Compound & Case & Functional & Remark & Result \\
\hline
dehydrated a-SiO$_2$ (strained, exposed Si sites, 1.4 free OH nm⁻²) & Ru atom (bonded to H and 10 C) of intact adsorbed (benzene)(1,3-cyclohexadiene)ruthenium, adsorbed at an areal density of 0.69/nm² & r2SCAN+rVV10 & one small patch, and a learned potential made the glass; the surface is metastable, as it has a lower form & bond distance R(Ru–H) 1.87 Å; minimum bond distance r$_{min}$(Ru–C) 2.11 Å; maximum Ru–C bond length 2.37 Å; height above the topmost non-hydrogen atom of the adsorbate-free surface 2.1 Å \\
Ru(0001), with a quarter layer of O in hcp hollows (2×2) & surface Ru atom (bonded to H and 9 Ru; 1.2 Å below the adsorbate-free surface's top heavy atom) beside intact adsorbed Pt(MeCp)Me3, coverage 0.99 per nm² & r2SCAN+rVV10 & partly dissociated, with a bond stretched by over 18% & bond distance R(Ru–H) 1.92 Å; shortest Ru–Ru bond 2.56 Å; longest Ru-Ru bond distance 2.71 Å \\